DFT results

bare W(110), C atom (bonded to H, 2 C and Ru; one of 2 alike) of intact adsorbed tricarbonyl(1,3-cyclohexadiene)ruthenium, coverage 0.88 per nm² by RPBE ΔSCF on r2SCAN+rVV10 geometries (remark: not checked against measurements; partly dissociated, with a bond stretched by over 18%) → core-level C 1s binding-energy shift (relative to C bonded to H, 2 C and Ru in gaseous Ru(chd)(CO)3, a mean over 2 such atoms, after adding the adsorbate-free surface's work function) -1.56 eV
hydroxyl-terminated alpha-Al₂O₃(0001) with 5.1 terminal and 5.1 bridging OH groups per square nanometer, N atom (in C9H17N2Zr; bonded to 2 C and Zr; one of 2 alike) of the adsorbed product of the step O-H* + ZrCp(NMe2)3 → O-Zr(C5H5)(NMe2)2* + HNMe2, surface coverage 0.73 nm⁻² by r2SCAN ΔSCF on r2SCAN+rVV10 geometries (remark: its lab check passed, but had no case like this; the product may have lower forms) → N 1s BE (vs. E_vac of the adsorbate-free surface, one-point calibration to experiment) 403.89 eV
hydroxylated bixbyite In2O3(111), with 3.4 bridging OH per nm², adsorbed product of the step OH* + NH3 → NH2* + H2O, coverage 0.56 per nm² by r2SCAN on r2SCAN+rVV10 geometries (remark: the product may have lower forms) → vacuum-level shift upon adsorption (vs. the adsorbate-free surface) -0.02 eV
single Zr_Si defect 2.7 Å beneath the Si-terminated IrSi(011) surface, axis convention b < a < c by BEEF-vdW on rescaled rev-vdW-DF2 geometries (remark: the same calculation in rev-vdW-DF2 missed its lab check on pure metals; a whole plane shifted sideways, so it may depend on the slab's size) → substitution energy E_sub (Zr on the Si site, elemental solid reference states) 0.08 eV
Ga_Hf near the a-HfO₂/a-InGaZn₄O₇ interface, site in the amorphous HfO₂ film, 0.4 Å off interface 2, CN = 7 (O) by HSE06 (remark: one site in one model; a metastable level; this method missed its lab check) → E_t − E_v (0/-1), a-InGaZn₄O₇ 1.13 eV, energy from the 0/-1 transition level up to the amorphous InGaZn₄O₇ CBM 1.35 eV, E_t − E_v (0/-1), a-HfO₂ 1.13 eV, energy from the 0/-1 transition level up to the amorphous HfO₂ CBM 4.42 eV
monolayer of WS2, one impact of a neutral 5 eV Cl atom, incident along the normal, aimed at a point 0.1 Å from the highest W atom, on a line that passes 1.77 Å from S at the top and 1.80 Å from S at the top, slab at 0 K by r2SCAN molecular dynamics (remark: not checked against measurements; one trajectory, not a mean) → exit energy of the reflected Cl 1.91 eV, E_out/E_in for reflected Cl 38.2 %, exit angle of the scattered Cl from the surface normal 27 deg, total scattering angle of reflected Cl with respect to the incident beam direction 153 deg
reaction Ru(EtCp)2* → Ru(cyclo[C(CHCH3)CHCHCHCH])(EtCp)* + H* on Ru(10-11) by harmonic transition-state theory on rev-vdW-DF2 (remark: this method missed its lab check on barriers; an adsorbate's ring lies on the surface, and has nearly left its metal) → log10 of the reverse reaction rate per site in s⁻¹ at unit coverages and 300 °C -15.4
Ga₂O₃ with an amorphous structure, Ga atom (bonded to 4 O; 3.94 Å from the defect) at interstitial H (charge +1; as a hydroxyl; nearest metals Ga at 2.4 Å, Ga at 2.5 Å, Ga at 2.7 Å, Ga at 3.0 Å and Ga at 3.5 Å) by HSE06 on r2SCAN geometries (remark: such values missed their lab check; a learned potential made the glass; includes a lasting rearrangement of the glass) → ⁷¹Ga NMR quadrupolar coupling parameter C_Q 28.9 MHz
wurtzite AlN with 16.7% Ca and 16.7% Ti on the cation sublattice, Al₃₂Ca₈Ti₈N₄₈ SQS (one configuration), (0001) film strained biaxially by -2%, homogeneous +P to -P or reverse switching through the layered hexagonal structure by LDA (remark: not checked against measurements) → barrier height for polarization switching 432.1 meV per formula unit, energy of the polarization-reversed state with respect to the starting state, for a fixed dopant arrangement -6.0 meV per formula unit, switched charge density along c divided by two (P_s) 130.2 μC cm⁻²
the reaction MoOCl3* → MoOCl2* + Cl* on Mo(110) precovered with 10.7 O per nm², 1.12 nm² cell by harmonic transition-state theory on r2SCAN+rVV10//rev-vdW-DF2 (remark: the same calculation in rev-vdW-DF2 missed its lab check on clean surfaces' barriers; the layer has a lower arrangement that the search missed; the layer rearranges into a higher form than its reference, and a lower one may exist; may be too fast, as any rise to the separated fragments isn't counted) → log10 γ (reaction probability per gas-phase collision with the surface, no blocking by the layer, 300 °C) 0.0
a bilayer of GaSe-type Ga2SSe (Se-Ga-Ga-S from the bottom) on GaSe-type Ga2SSe (S-Ga-Ga-Se from the bottom) midway between AbbA BaaB and AbbA CbbC stacking, sites lettered from the bottom, anions in capitals by LDA (remark: not checked against measurements) → ΔE relative to AbbA BaaB stacking 15.03 meV per unit cell, interlayer distance between facing atomic planes 3.273 Å
gas-phase reaction of W(CO)₅ with CH₃OH giving the oxidative-addition product WH(CH₃O)(CO)₅ by ωB97X-D3(BJ) (remark: the path may end in a higher isomer of the product) → product O-H distance for the bond that was broken 3.63 Å, MBO(O···H) for the cleaved bond in the product 0.03
tetragonal strontium titanium oxide (I4/mcm), substitutional molybdenum impurity at the titanium site (Mo_Ti), charge +1, spin 1/2, about C1 symmetry, nucleus: O with 1 Mo at 1.89 Å, 1 Ti at 2.10 Å and 2 Sr at 2.72 to 2.73 Å, 1.89 Å from the atom with the most spin by PBEsol on HSE06 geometries (remark: some of the distortion may be the host's own) → ¹⁷O hyperfine coupling (A_xx + A_yy + A_zz)/3 1.17 MHz, anisotropic part b of the ¹⁷O hyperfine interaction (A∥ = a_iso + 2b) -0.93 MHz, ¹⁷O NQCC -0.36 MHz, spin density integrated over the atom's Voronoi cell -0.008 electrons
Si(100)-(2×1):H with one H on each dimer atom, etch step (*Si)SiCl3 + Cl(g) → *Si• + SiCl4(g) (Cl• breaking the last Si-Si back bond; once the site has reacted with 2 HCl), surface area of 1.18 nm² per cell by RPBE//r2SCAN+rVV10 (remark: r2SCAN+rVV10 missed its lab check on barriers; a barrierless path may exist; semilocal DFT tends to lower or remove radicals' barriers; the path was followed in a higher electronic state; without the halogen atom's spin-orbit coupling) → relative energy of the transition state, with the separated reactants as zero 0.14 eV
displacement of 2 H₂O from aqueous [Rh(H₂O)₆]³⁺ by one C₂H₇NO to form [Rh(C₂H₇NO)(H₂O)₄]³⁺, ligand, in any protonation state: ethanolamine by ωB97M-V/SMD//B3LYP-D4 with 12 explicit outer waters (remark: this method missed its lab check; the method's mean absolute error on like measurements is 2.5 log units) → common logarithm of the equilibrium binding constant at 25 °C 13.8, standard Gibbs free energy of reaction at 25 °C -78.8 kJ mol⁻¹
alpha-quartz SiO2 (P3221), C on Si's site next to Mg on Si's site, in its lowest form at each charge by HSE06 (remark: the supercell may bias an open shell's anisotropy; not checked against measurements) → P_min (q = -1, E_F at VBM), lowest principal value of the elastic dipole tensor P_ij (P > 0 for expansion) -3.3 eV, middle principal elastic dipole moment at charge -1, Fermi level at VBM (sign convention: positive expands the crystal) 2.6 eV, maximum principal elastic dipole, charge -1, E_F − E_VBM = 0 (positive for expansion) 9.5 eV
amorphous indium-gallium oxide (1:2 In:Ga), O atom (neighbours Ga at 1.86 Å (which has 4 O), Ga at 2.12 Å (5 O), In at 2.18 Å (6 O), In at 2.20 Å (6 O)), non-defective cell, melt-quench realization 1, spectrum broadened by 1 eV, photon energies calibrated using the experimental ZnO peak by LAK with a full core hole on r2SCAN geometries (remark: not checked against measurements; a learned potential made the glass) → O K-edge σ_abs at peak 1 of 3 1.41 Mb, oxygen K-edge photoabsorption cross section at peak 2 of 3 0.66 Mb, O K-edge absorption cross section at the 3rd of 3 peaks 0.50 Mb
hydroxylated monoclinic HfO2(-111), with 2.3 terminal OH and 2.3 bridging OH per nm², C atom (in C12H30N4W; bonded to N and 3 C; C-N 1.51 Å, C-C 1.53 to 1.54 Å) of reacted W(NtBu)2(NMe2)2 (turned into C12H31N4OW (with OH from the slab, on Hf and O)), coverage 0.57 per nm² by PBEsol ΔSCF on r2SCAN+rVV10 geometries (remark: not checked against measurements; other products may be lower) → core-level C 1s binding-energy shift (relative to C bonded to N and 3 C in gaseous W(NtBu)2(NMe2)2) -0.46 eV
a bilayer of HfSSe (S-Hf-Se from the bottom) on HfSe2 sliding from AbC AcB to AbC BaC stacking, sites lettered from the bottom, anions in capitals, strained to a common lattice by LDA (remark: not checked against measurements; rough, as the gap is nearly or fully closed; the LDA lacks long-range dispersion) → interlayer binding energy per area in AbC BaC stacking 10.89 meV Å⁻²
the reaction NiCp(NO)* + H* → Ni(NO)* + CpH* on Ni-terminated δ-Ni2Si(100) (axes b < a < c) precovered with 7.6 H per nm², 1.05 nm² cell by harmonic transition-state theory on rev-vdW-DF2 (remark: this method missed its lab check on clean surfaces' barriers; the layer rearranges into a higher form than its reference, and a lower one may exist; the surface itself rearranges; the barrier may be too low, as DFT didn't follow the whole path; DFT didn't follow the whole path; may be too fast, as any rise to the separated fragments isn't counted) → log₁₀(k_1/s⁻¹), forward step, per site with θ = 1 for each adsorbed reactant, T = 200 °C 4.8, log₁₀(k_1/s⁻¹), forward step, per site with θ = 1 for each adsorbed reactant, T = 300 °C 6.2, log₁₀(k_1/s⁻¹), forward step, per site with θ = 1 for each adsorbed reactant, T = 400 °C 7.2
the gas-phase reaction Mo(MeCp)(CO)2(NO) + SiH(OSiH3)3 → MoH(CO)2(NO) + Si(OSiH3)3(cyclo[C(CH3)CHCHCHCH]), second reactant: a molecular model of a hydride; surface modeled: silica by ωB97X-D3(BJ) → r(Mo–C) of the reacting bond in the first reactant 2.33 Å, Mayer bond order of the reacting Mo-C bond in the first reactant 1.75, Hirshfeld charge q_Mo in reactant 1 0.35 e, r(Si-H) for the reacting bond of reactant 2 1.47 Å, Mayer bond order in reactant 2 of the Si–H bond involved in the reaction 0.97, Si Hirshfeld charge (reaction site, second reactant) 0.56 e
[Pt(C₂H₇NO)₂]²⁺ complex in water, square planar, singlet, ligand bound by 2 alcohol OH and 2 amine N, protonated at coordinated alcohol O ×2; ligand, in any protonation state: ethanolamine by ωB97M-V/SMD//B3LYP-D4 with 12 explicit outer waters → total intrinsic atomic orbital (IAO) charge on the outer waters 0.42 e
wurtzite GaN (P63mc), Pd on Ga's site, charge 0, spin 3/2, about C3v symmetry, nucleus: Ga with 4 N at 1.95 to 1.96 Å, 5.18 Å from the atom with the most spin by HSE06 (remark: the isotropic part lacks core polarization) → ⁶⁹Ga A-tensor eigenvalue of least magnitude -1.40 MHz, ⁶⁹Ga principal hyperfine coupling constant (second largest in magnitude) -1.83 MHz, ⁶⁹Ga principal hyperfine coupling constant (largest in magnitude) -1.83 MHz
Cl interstitial in amorphous In-Zn-O (In:Zn = 1:2), average over sites by r2SCAN + transition-state theory (remark: a learned potential made the glass; not checked against measurements; a lower hop is often missed; one hop doesn't show how mobile it is) → log10 ν for the lowest-barrier Cl move to another site, ν in s⁻¹, q = -1, at 100 °C -2.1, log10 ν for the lowest-barrier Cl move to another site, ν in s⁻¹, q = -1, at 250 °C 2.0, log10 ν for the lowest-barrier Cl move to another site, ν in s⁻¹, q = -1, at 400 °C 4.3